DFT results

We ran HSE06//r2SCAN+rVV10 on the reaction 1/2 O2(g) → O(surface) on 4H-SiC(0001), with one H on each top Si atom, after adsorbing 2.0 O per nm² (surface area of 0.98 nm² per cell) (remark: r2SCAN+rVV10 missed its lab check on metals; a rebuilt layer, which a real surface needn't reach; on the hexagonally stacked one of this polytype's two terraces) and found that its mean reaction energy (from zero up to this coverage) is -3.40 eV and its mean reaction energy (from 1.0 per nm² up to this coverage) is -3.47 eV.